GeSi3 in R3m, (11-20) surface, 5.8 Å film, hydrogen-capped by HSE06@PBE => calculated E<sub>g</sub> 2.1 eV